Simulation summary

PBEsol predicts that a bcc V(311) slab (4.1-Å-thick slab) (remark: doubtful: it includes the strain energy of another functional's geometry) has a surface energy of 3.10 J/m2. Experimentally, V (bcc, Im-3m) has a mean surface energy of 2.5 J/m².
r2SCAN gives the (100) surface of LaCuOS (P4/nmm) (5.9 Å film) a surface energy of 0.93 J/m2.
PET-OMat-S (machine-learned potential) predicts that the (110) surface of MoNi4 (I4/m) (12.2 Å film) has a surface energy of 2.57 J/m2.
PBE+D3(BJ) predicts that an Al3BP4(010) slab (Cm) (5.6-Å-thick slab) (remark: doubtful: it includes the strain energy of another functional's geometry) has a surface energy of 1.07 J/m2.
MACE-MPA-0 (machine-learned potential) predicts that the (001) surface of MgPb intermetallic (Pmma) (10.7-Å-thick slab) has a surface energy of 0.36 J/m2.
PET-OMat-S (machine-learned potential) gives the (11-20) surface of sodium niobium oxide NaNbO3 (R3c) (11.0-Å-thick slab) a surface energy of 0.75 J/m2.
PBE gives the (111) surface of L12 MnPt3 (Pm-3m) (9.1 Å film) a surface energy of 1.64 J/m2.
r2SCAN gives the (010) surface of AlTaO4 (Pbcn) (11.3 Å film) a surface energy of 1.40 J/m2.
r2SCAN gives a rocksalt NbC(001) slab (13.4-Å-thick slab) (remark: doubtful: it includes the strain energy of another functional's geometry) a surface energy of 1.47 J/m2. Experimentally, NbC (Fm-3m) has a mean surface energy of 2.35 J/m².
RPBE predicts that an InAlPSb(11-20) slab (R3m) (8.4-Å-thick slab) (remark: doubtful: it includes the strain energy of another functional's geometry) has a surface energy of 0.18 J/m2.
revPBE gives the (10-10) surface of AlCu (R-3m) (4.0 Å film) (remark: doubtful: it includes the strain energy of another functional's geometry) a surface energy of 1.25 J/m2.
r2SCAN+rVV10 gives a marcasite-type NiSb2(010) slab (15.7-Å-thick slab) a surface energy of 1.07 J/m2.
LDA gives the (010) surface of Sn2Sb2Se5 (Cm) (11.8 Å film) (remark: doubtful: it includes the strain energy of another functional's geometry) a surface energy of 0.26 J/m2.
r2SCAN predicts that the (101) surface of Sc2Co intermetallic (I4/mcm) (6.3-Å-thick slab) (remark: doubtful: it includes the strain energy of another functional's geometry) has a surface energy of 1.43 J/m2.
MACE-MPA-0 (machine-learned potential) predicts that the (11-20) surface of ZrWC2 (P-6m2) (7.7 Å film) has a surface energy of 2.89 J/m2.
r2SCAN predicts that the (11-20) surface of TaAl (R-3m) (8.8 Å film) (remark: doubtful: it includes the strain energy of another functional's geometry) has a surface energy of 2.03 J/m2.